First-principles data

- a Si dangling bond (backed by two O and one Si) near the interface of SiO2 on Si(111), 1.4 Å into the amorphous SiO2 from interface 1: DFT-HSE06 (remark: one site in one model; this method missed its lab check) ε_vert(0→+1) − EV(Si) -0.12 eV, relaxation energy after the vertical transition from charge 0 to +1 0.76 eV, ΔQ (+1/0) 3.6 amu^½ Å